Computed values

## HgBi2O4 (space group P2_1/c)
r²SCAN+rVV10 results
ρ: 9.38 g/cm³
formation energy with respect to competing phases: 37 meV atom⁻¹
cohesive energy per atom: 3.51 eV per atom

## Sm2Zr2O5S2 (space group I4/mmm)
r2SCAN results
ρ: 5.53 g/cm³
formation energy with respect to competing phases: -1 meV atom⁻¹

## AlInLiSbO6 (space group Pna2_1)
r²SCAN+rVV10 results
ρ: 5.52 g/cm³
cohesive energy per atom: 5.00 eV per atom

## ScMgCsSe2S (space group P2_1/m)
r²SCAN+rVV10 results
ρ: 3.80 g/cm³
formation energy with respect to competing phases: 45 meV atom⁻¹
cohesive energy per atom: 4.31 eV per atom